{"compound": "AlN", "space_group": "F-43m", "method": "PBE", "total energy per atom referenced to the wurtzite (B4) structure [meV atom⁻¹]": 21.43}
{"compound": "rock-salt indium nitride", "space_group": "Fm3̄m, No. 225", "method": "revPBE", "remark": "doubtful: it includes the strain energy of another functional's geometry", "total energy per atom referenced to the wurtzite (B4) structure [meV atom⁻¹]": 229.7}